Computed values

Calculations on Mg_Ti in anatase (titanium(IV) oxide) (ground-state structure at each charge state q) with r²SCAN (remark: not checked against measurements) yield a relaxation volume (charge -2, Fermi level at the valence band top) of 2.6 Å³, a relaxation volume (charge -2, Fermi level at the conduction band bottom) of 3.7 Å³, a slope of the formation energy with tensile biaxial strain in the (001) plane (charge -2, Fermi level at the valence band top) of -152 meV/% and a slope of the formation energy with tensile strain under uniaxial stress along [100] (charge -2, Fermi level at the valence band top) of -62 meV/%.
Calculations on the aqueous cleavage of the Si-O bond of Si(CH3)2(CH2OC(O)(C(CH3)(=CH2)))-OCH2CH3 by acid hydrolysis with H3O⁺ (associative pathway, 3 additional explicit waters, etchant concentration 1 mol/L) with ωB97M-V/SMD//B3LYP-D4 (remark: this method missed its lab check) yield a Gibbs energy barrier at 25 °C (largest rise from the reactants or any minimum reached first) of 64.2 kJ/mol, a log10 of the Eyring rate per bond in s⁻¹ (25 °C, 1 mol/L of etchant) of 1.5 and a log10 of the second-order Eyring rate constant per bond in L mol⁻¹ s⁻¹ (25 °C, dilute limit) of 1.5.
Calculations on a single gas-phase pair of neutral Cl and Y atoms (spin treatment: unrestricted, state: lowest found) with scalar-relativistic LDA (remark: unlike r2SCAN's) yield a net number of unpaired spins (1 Å apart) of 2, a net number of unpaired spins (1.1 Å apart) of 2, a net number of unpaired spins (1.2 Å apart) of 2 and a net number of unpaired spins (1.3 Å apart) of 0.00.
Calculations on an O atom (bonded to C, and to Ti of the surface) of intact adsorbed EtCOOH on TiN(100) (clean surface) (θ = 0.86 nm⁻²) with RPBE ΔSCF on r2SCAN+rVV10 geometries (remark: its lab check passed, but had no case like this; at best metastable, as a reacted form is lower) yield a core-level O 1s binding energy (from the Fermi level, calibrated to one measured line) of 532.54 eV.
With harmonic transition-state theory on rev-vdW-DF2, we obtain for the surface reaction Al(CH3)2I_ads → Al(CH3)I_ads + CH3_ads over Cu(111) (remark: this method missed its lab check on barriers) a log10 of the forward rate constant in s⁻¹ (200 °C) of 5.3, a log10 of the forward rate constant in s⁻¹ (300 °C) of 6.4, a log10 of the forward rate constant in s⁻¹ (400 °C) of 7.3 and a log10 of the reaction probability per collision from the gas (300 °C) of 0.0.
Calculations on B_i in diamond cubic elemental silicon (Fd-3m, cubic) (defect charge of +1) with PBEsol (remark: from a small supercell, whose images affect the defect strongly) yield an on-site force constant of B (softest direction) of 7.3 eV/Å², an on-site force constant of B (intermediate direction) of 7.3 eV/Å² and an on-site force constant of B (stiffest direction) of 16.3 eV/Å².
Calculations on the reaction [C2H5S]* + Hf(NMe2)4 → NMe2* + [C2H5S]Hf(NMe2)3 (Hf(NMe2)4 = tetrakis(dimethylamido)hafnium) at a full inhibitor layer of ethanethiol (bound by EtSH + OH* → C2H5S* + H2O; 3.3 per nm²) on non-crystalline HfO2 with 6.7 surface OH groups per square nanometer (10 Pa gas pressure, 1.19 nm² cell) with transition-state theory on rev-vdW-DF2//r2SCAN+rVV10 (remark: not checked against measurements; from a constrained structure, not a true saddle; in the adsorbed product the ligand only bridges to the surface; one patch of a glass that a learned potential made; the products lie above the transition state; with estimated vibrations) yield a log10 of the net rate per site in s⁻¹, ignoring competing reactions (150 °C) of -11.1, a log10 of the net rate per site in s⁻¹, ignoring competing reactions (250 °C) of -10.5 and a log10 of the net rate per site in s⁻¹, ignoring competing reactions (350 °C) of -10.0.
Calculations on gaseous InHCl⁺ (singlet, cation of: chlorohydridoindium) with ωB97X-D3(BJ) yield a In-H distance of 1.647 Å, a In-Cl distance of 2.197 Å and a Cl-In-H angle of 180 degrees.
With r²SCAN, we obtain for O_C at the (110) APB in carborundum (F-43m, cubic) (after in-plane rigid-body translation from the ideal configuration, in the 0 charge state) a distance from O to its nearest atom (on the site nearest the fault plane) of 1.737 Å, a distance from O to its nearest atom (far from the fault) of 1.884 Å and a relaxation volume (far from the fault) of 0.1 Å³.
With ωB97M-V//ωB97X-D3(BJ), we obtain for electron ionization of gaseous SiCl2(CO) with neutral loss of SiCl2 to leave CO⁺ and 2 free electrons (remark: not checked against measurements) a thermochemical threshold energy at 0 K of 14.27 eV.
With r2SCAN molecular dynamics, we obtain for the recoil ejection of SiHF from the surface of Si0.5Ge0.5(100)-(2×1), with one H on each dimer atom, then modified (added HF: 0.8 per nm²) (kick along the outward normal to the group SiHF as a whole, which has 2 Si-Si bonds to the surface and whose Si lies 1.47 Å below the highest atom, 1.22 nm² cell at 0 K, one trajectory after a recoil of 7.019 eV) a force pulling the SiHF back (at 151.3 fs) of 0.15 eV/Å.
Calculations on a Ga atom (bonded to 4 O; 3.45 Å from the defect) at interstitial H (charge -1; as H on metal; nearest metals In at 1.7 Å, Ga at 2.7 Å, Zn at 3.0 Å, Zn at 3.3 Å and Ga at 3.5 Å) in amorphous InGaZnO4 with a low mass density of 5.24 g cm⁻³ with HSE06 on r2SCAN geometries (remark: such values missed their lab check; a learned potential made the glass; usually not the lowest form at this charge) yield a quadrupole coupling C_Q of ⁷¹Ga of 17.3 MHz.
With r2SCAN+rVV10, we obtain for the reaction [C2H5O]* + Ru(PhEt)(Et-chd) → [C2H5O]Ru(PhEt)* + Et-chd (Ru(PhEt)(Et-chd) = (1-ethyl-1,4-cyclohexadiene)(ethylbenzene)ruthenium) at a full inhibitor layer of ethanol (bound by EtOH → C2H5O* + ½ H2; 5.7 per nm²) on bare Ru(0001) (1.57 nm² cell) (remark: not checked against measurements; from a constrained structure, not a true saddle; the products lie above the transition state) a transition-state energy (relative to the separated reactants) of 1.56 eV.
Calculations on VI3 → VI2 + I (gas phase) with r2SCAN-D4//ωB97X-D3(BJ) (remark: not checked against measurements) yield a bond dissociation energy at 0 K of 2.35 eV.
Calculations on *NH → *H + *N on TiSi2(021) (C49 phase, Si-terminated, a < c < b) with rev-vdW-DF2 (remark: this method missed its lab check) yield an activation barrier from the adsorbed reactant of 1.33 eV.
With scalar-relativistic r2SCAN, we obtain for a single gas-phase pair of neutral Zn and W atoms (Φ = V/VC, with VC the bare-nucleus Coulomb repulsion, lowest electronic state found) (remark: not checked against measurements) a screening function (0.35 Å apart) of 0.0854, a screening function (0.4 Å apart) of 0.0658, a screening function (0.45 Å apart) of 0.0518, a screening function (0.5 Å apart) of 0.0413, a screening function (0.6 Å apart) of 0.0264 and a screening function (0.7 Å apart) of 0.0167.